First-principles data

In experiments on CdO3Sn (R-3), the band gap is 3.07 eV (ilmenite). WC predicts that ilmenite CdO3Sn has a calculated band gap of 1.06 eV.

PBEsol gives AcBrO (space group P4/nmm) a ΔH_f of -3.11 eV/atom.

HSE06 predicts that BiCa2MgSb (space group Cmc21) has an average volume per atom of 30.6 Å3/atom.

PBEsol predicts that InAl2P2Sb (space group Cm) has a Voigt–Reuss–Hill shear modulus of 34.90 GPa, an isotropic Young's modulus in the Voigt–Reuss–Hill (VRH) scheme of 89.37 GPa, a Hill-averaged Poisson ratio of 0.281 and a Vickers hardness H_V from an empirical formula of 5.270 GPa.

rev-vdW-DF2 predicts that the (11-20) surface of Rb2NaMnH6 (space group P-3m1) (8.9 Å film) has an E_vac − E_F of 2.35 eV.

r2SCAN gives Ga substituting for Mn in Y2MnSe4 (space group I41/amd) (1 in 4) a lattice parameter a of 8.190 angstrom, a c of 11.55 angstrom, an average distance from the dopant site to its 4 nearest neighbors of 2.559 angstrom and a ΔV_atom/V_atom of -0.243 %.

PET-OMAD-S (machine-learned potential) predicts that the CaN2Ti(100) surface (space group Pmmn) (7.2 Å thin film) has a γ_surf of 1.25 J m-2.

HSE06 predicts that Ag substituting for Pd (next to 3 Ni and 9 Pd) in Pd5Ni (space group R32) (1 in 20) has a D(E) averaged from about 0.4 eV below to about 0.4 eV above E_F of 0.607 states/eV per atom, a spin polarization ratio near the Fermi energy of -51.69 %, a total spin moment m_s of the cell of 9.938 μB and a largest local magnetic moment (spin contribution) of 1.575 μB.

HSE12 gives a Cs substitutional on Rb (CsRb) in Cl4F2PdRb2 (space group C2/m) (1 of 8 replaced) a calculated maximum bandgap in the neighbourhood of the Fermi energy of 3.071 eV and a calculated energy gap between occupied and unoccupied states of 3.071 eV.

HSE06 predicts that a Se substitutional on S (SeS) (next to 5 Pb and 1 Sn) in Pb6S7Sn (space group R-3) (7.14% Se-doped) (remark: doubtful: the cells may differ in a second way, such as a distortion that only some of them made, so their differences needn't come from the stated change) has a calculated maximum bandgap in the neighbourhood of the Fermi energy of 0.732 eV and a calculated energy gap between occupied and unoccupied states of 0.732 eV.

HSE06 gives a neutral Zn vacancy (site 5 of 5) in CdZn5S4Te2 (space group P3m1) (36-atom cell, from the pure elements) (remark: doubtful: it includes the strain energy of another functional's geometry) a defect formation enthalpy ΔH_f of 4.57 eV.

PBEsol predicts that an In substitutional on Si (InSi) in D03 Fe3Si (12.5% In-doped) has a D(E) averaged from about 0.4 eV below to about 0.4 eV above E_F of 0.924 states/eV per atom, a spin polarization ratio near the Fermi energy of 9.42 %, a total spin moment m_s of the cell of 39.87 μB and a largest local magnetic moment (spin contribution) of 2.547 μB.